Simulation summary

compound, functional, remark, log10 of the high-pressure-limit unimolecular rate constant k∞ in s⁻¹ at 300 °C, log10 of the high-pressure-limit unimolecular rate constant k∞ in s⁻¹ at 400 °C
gas-phase reaction Hf(NEtMe)(OMe)3 → HfH(OMe)3 + MeN=CHMe, transition-state theory on r2SCAN-D4//PBE0-D3(BJ), not checked against measurements; the saddle lies below the separated products, -1.9, 0.4